DFT results

A (010) slab of Ru2AgCu3 (Amm2) (3.8 Å film) was studied in r2SCAN, where its DOS near EF (about ±0.2 eV) equals 1.432 states/eV per atom.

A S-on-Te substitution in GaBiTe2 (R-3m) (1 in 14) was studied in HSE06 (remark: doubtful), where its energy of substitution equals 0.09 eV.

The (101) surface of Ca9In4 (I4/m) (9.8 Å film) was studied in r2SCAN, where its calculated energy gap equals 0.00 eV.

A K-on-Ba substitution in BaMnAl3 (Pm-3m) (1 in 8) was studied in LDA, where its DOS near EF (about ±0.4 eV) equals 0.446 states/eV per atom.

Within r²SCAN+SOC, a P-on-C substitution (site 4 of 5) in NbWSi3C5 (P3m1) (1 in 20) is found to have a DOS near EF (about ±0.4 eV) of 0.323 states/eV per atom.

Within r²SCAN+SOC, Al substituting for Sn in MgTl2SnTe4 (I-42m) (1 in 4) (remark: doubtful: it includes the strain energy of another functional's geometry) is found to have an energy of substitution of -0.22 eV.

Ba2GeBi2 (C2/m) was studied in PBEsol, where its compression modulus equals 32 GPa.

Within HSE06, a Ge-on-Bi substitution in Ti6ZnBi (Pm-3) (1 in 4) is found to have a DOS near EF (about ±0.4 eV) of 0.942 states/eV per atom.

Within LDA, a (110) slab of La3CuO6 (P2/m) (9.5 Å film) is found to have a calculated minimum direct band gap of 0.690 eV.

Neutral interstitial O in Sr2CoZnO2Se2 (Cm) (32-atom cell, from the pure elements) was studied in PBEsol, where its E_f equals -0.94 eV.

Within PBEsol, a (10-10) slab of YRhZn (about 12 Å thick (on the ordered crystal's own axes), with Ir for the outermost Rh) is found to have a work function Φ of 3.16 eV.

Within SCAN+rVV10, a Sb-on-Sn substitution in SnGe9Si2 (P-4m2) (1 in 4) (remark: doubtful: it includes the strain energy of another functional's geometry) is found to have an energy of substitution of 0.59 eV.

Within PET-OMat-S (machine-learned potential), a Cd-on-Pt substitution (10-fold site) in Pt2Ge (P31m) (1 in 18) is found to have an energy of substitution of 1.13 eV.

Within r²SCAN+D3(BJ), a (110) slab of Mg3Sc4Cu (P4/mmm) (11.5 Å film) is found to have a DOS near EF (about ±0.2 eV) of 1.161 states/eV per atom.

Within r2SCAN, HfNb2VO8 (Cmmm) is found to have a DOS near EF (about ±0.4 eV) of 0.177 states/eV per atom, a DOS spin polarization near EF of 89.63 % and a maximum spin magnetic moment on a single atom of 1.676 μB.

Within r2SCAN, a neutral Si vacancy (site 2 of 4) in SnSi4C (Imm2) (30-atom cell) is found to have a DOS near EF (about ±0.4 eV) of 0.067 states/eV per atom.